We ran HISS on an O vacancy holding one H in amorphous Sn-Zn oxide (Sn:Zn = 1:2) (mean over sites, Fermi level at the conduction band minimum, against ½O2 and ½H2) (remark: a learned potential made the glass; not checked against measurements; some of its traps are shallow in r2SCAN, and may ionise in a larger cell) and found that its formation energy (charge -1) is 4.21 eV.
When AlH(CH3) on Al/Ni-terminated NiAl(110) with 3.0 Me-amd nm⁻² preadsorbed (1.64 nm² cell, Me-amd: N,N'-dimethylacetamidinate) is calculated with optB88-vdW//rev-vdW-DF2 (remark: the same calculation in rev-vdW-DF2 missed its lab check on clean surfaces), the formation energy (against Al(s) and CH4(g)) is -0.51 eV.
We ran r2SCAN meta-GGA on N on Si's site near the interface of pseudomorphic Si0.75Ge0.25 on Si(001) (3.1 Å into the Si0.75Ge0.25 from interface 1, at a site bonded to 4 Si, Fermi level at the VBM of Si0.75Ge0.25, against N2 molecules and Si) (remark: one site in one model; not checked against measurements) and found that its formation energy (charge +1) is 1.46 eV, its formation energy (charge 0) is 1.30 eV and its formation energy (charge -1) is 1.68 eV.
When oxygen atom adsorbed on Al/Co-terminated CoAl (110) with a prior O coverage of 6.6 per nm² (lateral cell area: 0.91 nm²) is calculated with rev-vdW-DF2 (remark: this method missed its lab check on clean surfaces), the formation energy (against H2O(g) and H2(g)) is -0.94 eV and the change in adsorption energy from the clean surface (positive if weaker) is -0.17 eV.
We ran r2SCAN+rVV10//rev-vdW-DF2 on atomic Ru adsorbed on Ru/Si-terminated CsCl-type RuSi(110) precovered with 4.1 F per nm² (lateral cell area: 0.97 nm²) (remark: the same calculation in rev-vdW-DF2 missed its lab check on clean surfaces; the surface itself rearranges) and found that its formation energy (against Ru(s)) is 1.65 eV and its change in adsorption energy from the clean surface (positive if weaker) is -0.01 eV.
When Si on Hf's site near the interface of monoclinic HfO2(001) on amorphous SiO2 (0.4 Å into the monoclinic HfO2 from interface 2, at a site bonded to 7 O, Fermi level at the VBM of monoclinic HfO2, against Si and hcp Hf) is calculated with r2SCAN meta-GGA (remark: one site in one model; includes a wider rearrangement of the stack; not converged with the cell's size; not checked against measurements), the formation energy (charge -2) is 11.98 eV.
When V_O near the a-HfO2/1L-MoS2 interface (4.3 Å from interface 2 on the amorphous HfO2 side, site bound to 4 Hf, Fermi energy at the valence band edge of the MoS2 monolayer, chemical potential from molecular O2) is calculated with r2SCAN+rVV10 (remark: one site in one model; not checked against measurements), the formation energy (charge +1) is 3.33 eV.
We ran r2SCAN meta-GGA on interstitial O in amorphous In-Ga oxide (In:Ga = 1:1) (at a site where it rests at charge 0 as a peroxide ion, with O bonded to In at 2.26 Å, In at 2.31 Å, In at 2.41 Å, and O bonded to In at 2.16 Å, In at 2.30 Å, Fermi level at the conduction band minimum, against ½O2) (remark: a learned potential made the glass; not checked against measurements, and a related check on crystals missed; a single hole may be bound too weakly; one site in one model; a lower form of another sort isn't counted) and found that its formation energy (charge -1) is 0.12 eV.
When oxygen interstitial (O_i) in amorphous InGaZnO4 (at a site where it rests at charge 0 as a peroxide ion, with O bonded to Ga at 2.00 Å, Zn at 2.28 Å, and O bonded to Ga at 1.93 Å, Zn at 2.14 Å, In at 2.43 Å, Fermi level at the conduction band minimum, against ½O2) is calculated with HSE06 hybrid DFT (remark: a learned potential made the glass; not checked against measurements, and a related check on crystals missed; one site in one model), the formation energy (charge -2) is -1.23 eV.
We ran DD-PBE0 on self-trapped holes (a peroxide at charge +2) in amorphous In-Ga-Zn oxide (In:Ga:Zn = 2:3:1) (localized within a few Å of a VBM O site, initially bonded to Ga (1.86 Å), Zn (1.88 Å) and In (2.06 Å), EF = E_CBM, vs. the perfect film) (remark: a learned potential made the glass; not checked against measurements, and a related check on crystals missed; one site in one model) and found that its formation energy (charge +2) is 4.27 eV.
We ran HISS on Ga on Al's site near the interface of amorphous Al2O3 on amorphous InGa3Zn2O8 (2.0 Å into the amorphous Al2O3 from interface 2, at a site bonded to 4 O, Fermi level at the VBM of amorphous InGa3Zn2O8, against α-Ga and fcc Al) (remark: one site in one model; a hybrid's energy for a metal is a doubtful reference; not checked against measurements) and found that its formation energy (charge +1) is 1.65 eV and its formation energy (charge 0) is 3.05 eV.
We ran RPBE//rev-vdW-DF2 on NiCl at Ni-terminated Ni2Si(100) (δ phase, b < a < c axis convention) precovered by 7.6 CH3 per nm² (lateral cell area: 1.05 nm²) (remark: the same calculation in rev-vdW-DF2 missed its lab check on clean surfaces; the surface itself rearranges; the layer rearranges into a higher form than its reference, and a lower one may exist; the search may have missed a lower arrangement of the layer) and found that its formation energy (against Ni(s), HCl(g) and H2(g)) is 0.29 eV and its change in adsorption energy from the clean surface (positive if weaker) is 1.32 eV.
We ran HISS on an N vacancy near the interface of pseudomorphic Al0.5Ga0.5N on GaN(0001) (6.0 Å into the Al0.5Ga0.5N from interface 1, the Ga face, (0001), of GaN against Al0.5Ga0.5N, at a site bonded to 2 Al + 2 Ga, Fermi level at the VBM of GaN, against N2 molecules) (remark: one site in one model; not checked against measurements) and found that its formation energy (charge +3) is -0.59 eV, its formation energy (charge +2) is 0.62 eV, its formation energy (charge +1) is 1.68 eV, its formation energy (charge 0) is 5.56 eV and its formation energy (charge -1) is 9.75 eV.
We ran rev-vdW-DF2 on cyclo[CCCHCH(O)CH](ads) on Rh(100) (remark: this method missed its lab check) and found that its formation energy (against H2O(g), CH4(g) and H2(g)) is 5.80 eV.
We ran RPBE//rev-vdW-DF2 on MeCp adsorbed on Ir(100) (remark: the same calculation in rev-vdW-DF2 missed its lab check) and found that its formation energy (against CH4(g) and H2(g)) is 5.59 eV.
When Al(CH3)F adsorbed on Al/Rh-terminated RhAl(110) precovered with 6.9 Al(CH3) per nm² (1.01 nm² cell) is calculated with optB88-vdW//rev-vdW-DF2 (remark: the same calculation in rev-vdW-DF2 missed its lab check on clean surfaces; the layer rearranges into a higher form than its reference, and a lower one may exist; an adsorbed state may be short-lived), the formation energy (against Al(s), CH4(g), HF(g) and H2(g)) is -1.14 eV and the change in adsorption energy from the clean surface (positive if weaker) is 1.55 eV.
We ran RPBE//rev-vdW-DF2 on CH2CH2I adsorbed on Mo(110) precovered with 2.9 (CH3)3CN per nm² (1.75 nm² cell) (remark: the same calculation in rev-vdW-DF2 missed its lab check on clean surfaces; an adsorbed state may be short-lived) and found that its formation energy (against CH4(g), HI(g) and H2(g)) is 2.51 eV.
We ran RPBE//rev-vdW-DF2 on Ni(CH2CHCH) adsorbed on Ni/Si-terminated NiSi(010) (axes b < a < c) (remark: the same calculation in rev-vdW-DF2 missed its lab check) and found that its formation energy (against Ni(s), CH4(g) and H2(g)) is 2.75 eV.
We ran HSE06 (relaxed in HSE06) on an interstitial O2 molecule in amorphous In-Ga-Zn oxide (In:Ga:Zn = 2:1:1) (at a site beside a void where it rests at charge 0 as a triplet O2 molecule, with O bonded to In at 2.56 Å, and O bonded to no metal, Fermi level at the conduction band minimum, against O2 gas) (remark: a learned potential made the glass; not checked against measurements, and a related check on crystals missed; without dispersion; one site in one model) and found that its formation energy (charge 0) is 1.05 eV, its formation energy (charge -1) is 0.26 eV and its formation energy (charge -2) is -0.29 eV.
When atomic H on the (100) facet of CoSi with mixed Co/Si termination in the presence of 1.9 Cp ligands per square nanometre (lateral cell area: 1.56 nm²) is calculated with r2SCAN+rVV10//rev-vdW-DF2 (remark: the same calculation in rev-vdW-DF2 missed its lab check on clean surfaces; the slab's lower magnetic state isn't used), the formation energy (against H2(g)) is -0.34 eV.
We ran r2SCAN meta-GGA on Cl at an interstitial site in amorphous In-Ga oxide (In:Ga = 1:2 at. ratio) (at a site where it relaxes in charge state -1 to a chloride ion with Cl–In bond lengths of 2.56, 2.56 and 2.73 Å, Fermi level at the CBM, relative to ½Cl2) (remark: a learned potential made the glass; not checked against measurements; one site in one model; includes a lasting rearrangement of the glass) and found that its formation energy (charge -1) is -0.58 eV.
We ran optB88-vdW//rev-vdW-DF2 on Zr(CH3C(CH2)CH3)I3 adsorbed on Al-terminated D023-ZrAl3(110) (remark: the same calculation in rev-vdW-DF2 missed its lab check) and found that its formation energy (against Zr(s), CH4(g), HI(g) and H2(g)) is -3.87 eV.
When H_i in the interfacial region of SiO2 on Si(001) (position 0.6 Å into a-SiO2 from interface 1, 2 Si nearest neighbours at charge +1, 1 Si nearest neighbours at charge -1, EF at the top of the Si valence band, chemical potential set by H2 molecules) is calculated with r2SCAN meta-GGA (remark: one site in one model; its depth differs with its charge; not checked against measurements), the formation energy (charge +1) is 0.60 eV.
We ran r2SCAN+rVV10//rev-vdW-DF2 on Al* on Ru(0001) with 13.2 pre-adsorbed Al* per nm² (lateral cell area: 1.59 nm²) (remark: the same calculation in rev-vdW-DF2 missed its lab check on clean surfaces; the surface itself rearranges; the search may have missed a lower arrangement of the layer) and found that its formation energy (against Al(s)) is -0.97 eV.